Formula & Space group & Functional & Result & measured \\
\hline
lanthanum magnesium aluminate (LaMgAl$_{11}$O$_{19}$) & P6$_{3}$mc & hybrid DFT (HSE06) & ε$_{∞}$ 3.18; refr. index 1.78; birefringence Δn 0.006; optical reflectivity at photon energies below E$_{g}$ 0.079; α$_{el}$ 30.0 Å³ per formula unit & LaMgAl11O19 (hexagonal, P63/mmc): refractive index 1.764 (single crystal, along c) \\
strontium tantalum oxynitride (SrTaO$_{2}$N) & Cc & DFT (r2SCAN) & ε$_{∞}$ 6.08; lattice contribution to the permittivity ε$_{latt}$ 60.0; refr. index 2.47; birefringence Δn 0.359; optical reflectivity at photon energies below E$_{g}$ 0.179; α$_{el}$ 9.88 Å³ per formula unit & - \\
AgAlO$_{4}$Zn$_{2}$ & I$\bar{4}$2m & DFT (r2SCAN) & ε$_{∞}$ 4.17; lattice contribution to the permittivity ε$_{latt}$ 4.75; refr. index 2.04; birefringence Δn 0.039; optical reflectivity at photon energies below E$_{g}$ 0.117; α$_{el}$ 11.9 Å³ per formula unit & - \\
MoO$_{11}$P$_{3}$Si & R$\bar{3}$c & r2SCAN+U and HSE06 & ε$_{∞}$ 2.64; lattice contribution to the permittivity ε$_{latt}$ 2.29; refr. index 1.62; birefringence Δn 0.010; optical reflectivity at photon energies below E$_{g}$ 0.057; α$_{el}$ 17.5 Å³ per formula unit & - \\